Simulation summary

MoMn4C2 (C2/c) (element: Mn) was studied in r2SCAN, initial state alone, where its mean initial-state estimate of the Mn 2p3/2 binding energy equals 638.37 eV and its range of the initial-state estimates of Mn 2p3/2 over the sites equals 0.13 eV.